Calculated properties

Calculations on RbPtO2 (Cmcm) with r2SCAN shifted to the HSE06 gap yield a real part of the complex refractive index at 589 nm of 1.70.
Calculations on NiSbY (F-43m) (on the r2SCAN structure) with G0W0 and the Wannier-Mott model, for the lowest exciton, which may be dark or indirect (remark: estimated for the indirect exciton, with the direct one at 1.41 eV, and with the binding by the Wannier–Mott model) yield a calculated E_g^opt of 0.56 eV.
With r2SCAN with spin–orbit coupling, we obtain for CrNi15Zn4 (P4/mmm) a m_orb(Cr) for M ∥ c of 0.010 μB and an orbital moment μ_L of Cr for spins parallel to the a axis of 0.002 μB.
With r2SCAN with spin–orbit coupling, we obtain for Zr2MnPd (P4/mmm) a MAE/V of 0.27 MJ/m³, a magnetic anisotropy energy (MAE) of 0.13 meV per magnetic atom, a magnetocrystalline anisotropy field μ₀H_A of 2.4 T, a hardness parameter κ of 2.05 and a BH_max limit of 16 kJ/m³.
Calculations on the La_Ba defect in Ba2O3Zn (C2/c) (site 8f at 0.24 0.1 0.93, in the growth that favours it most) with r2SCAN with HSE06 band edges yield a formation energy (E_F = E_g/2) of 0.02 eV.
With r2SCAN meta-GGA, we obtain for AlAuCu2 (I4/mmm) a size of the Au NMR quadrupolar coupling C_Q of 238 MHz and a highest nuclear quadrupole resonance frequency of gold of 119 MHz.
Calculations on Au2CNNb4 (P-3m1) with r2SCAN meta-GGA yield a principal EFG component V_zz at the Au site of -36.4 ×10²¹ V/m², a η_Q(Au) of 0.00, a size of the Au NMR quadrupolar coupling C_Q of 482 MHz, a highest nuclear quadrupole resonance frequency of gold of 241 MHz and a principal EFG component V_zz at the C site of -0.07 ×10²¹ V/m².
With r2SCAN+rVV10, we obtain for BaZn (P63/mmc) a Ba 5d PDOS at E_F (states/eV/Ba atom) of 0.52 and a Zn 3d PDOS at E_F (states/eV/Zn atom) of 0.003.
With r2SCAN with spin–orbit coupling, we obtain for RhPd12Au3 (P4/mmm) a MAE/V of 0.13 MJ/m³, a magnetic anisotropy energy (MAE) of 0.20 meV per magnetic atom, a magnetocrystalline anisotropy field μ₀H_A of 1.4 T, a hardness parameter κ of 1.73 and a BH_max limit of 11 kJ/m³.
Calculations on MgO6RuYb2 (R-3) with r2SCAN shifted to the HSE06 gap yield a real part of the complex refractive index at 589 nm of 1.67.
With r2SCAN+U+rVV10, we obtain for CuOsCl6 (C2/m) a size of the Os NMR quadrupolar coupling C_Q of 306 MHz and a highest nuclear quadrupole resonance frequency of osmium of 154 MHz.
With r2SCAN meta-GGA, we obtain for calcium peroxide (CaO2) (C2/c) a polaron mass for electrons of 5.5 m0.